We ran DFT-r2SCAN on diffusion of interstitial Ni in rhombohedral lithium tantalate (+2 charge state, unpaired electrons: 2) (remark: this method missed its lab check) and found that its migration barrier (within the (0 0 1) plane) is 1.92 eV.
When diffusion of interstitial Na in anatase titanium dioxide (+1 charge state) is calculated with CCSD(T) embedded in RPA+ (remark: this method missed its lab check), the migration barrier (in all three dimensions) is 0.54 eV.
We ran DFT-r2SCAN on AgScSe2 (10-12) [P-3m1, #164] (top layer Se, then AgSc) and found that its outer atoms move out from slab middle (Se) is 0.04 Å.
We ran r2SCAN with HSE06 band edges on interstitial Dy in Dy2ZnS4 [Pnma] (in the growth that favours it most) (remark: further charges may be stable) and found that its formation energy with Fermi level in mid gap is 0.53 eV.
When Hf3O3N2 (010) [Cmcm, #63] (top layer 2 O, then 2 Hf) is calculated with DFT-r2SCAN, the surface energy is 1.30 J/m2.
We ran r2SCAN with HSE06 band edges on N on Se's site in chalcopyrite AgGaSe2 [I-42d] (in the growth that favours it most) (remark: further charges may be stable) and found that its formation energy with Fermi level in mid gap is 2.54 eV.
When a dilute Al solute in TlEuS2 [R-3m] is calculated with r2SCAN+rVV10 (remark: it replaces Eu; with a chemical potential of -5.21 eV for the replaced atom), the heat of solution from its element is -2.65 eV.
We ran r2SCAN with HSE06 band edges on F at the Se position (FSe) in CuAlSeS [I212121, #24] and found that its transition level above valence band (+1/-1) is 1.77 eV and its transition level below conduction band (+1/-1) is 0.86 eV.
We ran DFT-r2SCAN on Ba9Ge4O (100) [I4/m, #87] (top layer BaO, then Ge, from the bulk band edges) and found that its ionization energy is 2.32 eV.
When SrMn(SO4)2 (10-14) [R-3, #148] (top layer O, then O and O) is calculated with r2SCAN+U, the outer atoms move out from slab middle (O) is -0.07 Å.
When Y2CI2 [P-3m1, #164] is calculated with DFT-HSE06, the calculated layer band gap is 1.22 eV.
We ran DFT-r2SCAN on SmMoO4F (001) [P21/c, #14] (top layer O, then F (out of OF), O (out of OF) and Mo, from the bulk band edges) (remark: 4f levels left out) and found that its ionization energy is 8.89 eV.
When YVO2(SeO3)2 (110) [Aem2, #39] (top layer O, then O and O, from the bulk band edges) is calculated with DFT-HSE06, the electron affinity is 5.26 eV.
We ran DFT-r2SCAN on ScCo6Ge6 (10-11) [P-62m, #189] (top layer Sc, then Ge and, on the other side, top layer Ge, then Co) and found that its mean surface energy is 1.60 J/m² and its mean tensile surface stress averaged over directions is 1.2 N/m.
We ran DFT-r2SCAN on the (0001) surface of LaMgZn [P-62m] (ending in La3Zn over Mg3Zn2) and found that its work function is 2.96 eV.
When magnesium hexafluorostannate (10-14) [R-3, #148] (top layer a half layer of F, then a half layer of F and MgSnF2) is calculated with DFT-r2SCAN, the surface energy is 0.82 J/m2.